Simulation summary

[r2SCAN+rVV10] tetragonal P42/nmc Hf0.5Zr0.5O2 with Ge substituting 6.25% of the cations, in-plane lattice fixed to the polar phase's (111) plane at +2% biaxial strain, most stable orientation of this phase, one Hf15Zr15Ge2O64 special quasirandom structure (remark: the tetragonal cell is distorted, and is tetragonal only on average): effective coordination number around Ge = 4.0, mean Ge bond length = 1.793 Å, effective coordination number around Hf = 6.2, mean Hf bond length = 2.117 Å, effective coordination number around Zr = 6.6, mean Zr bond length = 2.147 Å